{"formula": "BiTl(110) surface", "sg": "F-43m", "case": "thickness t = 4.8 Å", "xc": "DFT (PBEsol)", "computed VBM–CBM gap [eV]": 0.37}